Simulation summary

monoclinic Li4CrGeO6 in C2 was studied in r2SCAN+U, where its magnetic moment equals 0.17 μB/atom.

Within r2SCAN meta-GGA, La2AgAuSn2 in P3m1 (remark: metallic, and in good metals electrons carry most of the heat) is found to have a bulk over shear modulus of 1.92, a longitudinal sound speed of 3.73 km/s, a transverse sound speed of 2.07 km/s, a mean sound speed of 2.31 km/s, a Debye temperature of 230 K and a minimum lattice thermal conductivity of 0.49 W/(m K).

Within r2SCAN+U, triclinic ZnCo(PO4)(OH) in P-1 is found to have a largest spin moment within a sphere of 2.64 μB.

RuBi4I2 in I4/m was studied in r2SCAN+rVV10, where its electron mass (in the ab plane) equals 0.77 m_e and its electron mass (along c) equals 0.65 m_e.

tetragonal LaAu2Ge2 in P4/nmm was studied in r2SCAN meta-GGA, where its reflectance (450 nm) equals 54 %, its reflectance (550 nm) equals 55 %, its reflectance (633 nm) equals 54 % and its reflectance (650 nm) equals 53 %.

YHfCo2 in P4/mmm was studied in r2SCAN meta-GGA, where its sizes of spin moments (with spin-orbit coupling, Y) equals 0.22 μB, its sizes of spin moments (with spin-orbit coupling, Hf) equals 0.27 μB, its sizes of spin moments (with spin-orbit coupling, Co) equals 1.29 μB and its net spin moment (with spin-orbit coupling) equals 1.32 μB per formula unit.

tetragonal MgPt7Ge2 in I4/mmm was studied in r2SCAN meta-GGA, where its elastic constant (C11) equals 269 GPa, its elastic constant (C12) equals 177 GPa, its elastic constant (C13) equals 170 GPa, its elastic constant (C33) equals 242 GPa, its elastic constant (C44) equals 62.1 GPa and its elastic constant (C66) equals 101 GPa.

Mg4Pd3Pt2 in P-3m1 was studied in r2SCAN meta-GGA, where its calculated band gap with spin-orbit coupling equals 0.00 eV.

In experiments on Ca2Si (Pnma), the band gap is 0.9 eV (298 K, from conductivity slope or optical absorption edge, not stated which). Within HSE06 hybrid DFT, orthorhombic Ca2Si in Pnma is found to have a calculated least direct gap of 0.71 eV and a calculated band gap with spin-orbit coupling of 0.71 eV.

Within r2SCAN shifted to the HSE06 gap, trigonal BaCuTeO6 in P312 is found to have a refractive index at long wavelengths of 2.40, an electronic permittivity of 5.76, a refractive index at 589 nm of 2.93, a birefringence at long wavelengths of 0.430, a birefringence at 589 nm of 0.901 and an onset of direct absorption at 1 per μm of 1.74 eV.

Within r2SCAN meta-GGA, La5AgAu4 in P4/mmm is found to have a reflectance (450 nm) of 49 %, a reflectance (550 nm) of 68 %, a reflectance (633 nm) of 57 % and a reflectance (650 nm) of 56 %.

Fr2Mg3F8 in C2/m was studied in r2SCAN meta-GGA, where its hole mass (at 5° from the normal to the bc plane) equals 3.2 m_e, its hole mass (along b) equals 5.7 m_e and its hole mass (at 5° from c) equals 8.1 m_e.

Within r2SCAN meta-GGA, La12SnGe4S28 in P1 is found to have an elastic constant (C11) of 97.9 GPa, an elastic constant (C12) of 46.2 GPa, an elastic constant (C13) of 40.6 GPa, an elastic constant (C22) of 93.9 GPa, an elastic constant (C23) of 46.5 GPa and an elastic constant (C33) of 97.4 GPa.

tetragonal Mg2Ir in I4/mcm was studied in r2SCAN meta-GGA, where its states at the Fermi level equals 0.43 per eV per atom.

Within r2SCAN meta-GGA, orthorhombic NiPdSi2 in Pmc21 is found to have a mean interband ε2 from 800 to 2500 nm of 22.

Cr(SeO3)F in P-1 was studied in r2SCAN+U, where its electron effective mass equals 1.70 m_e.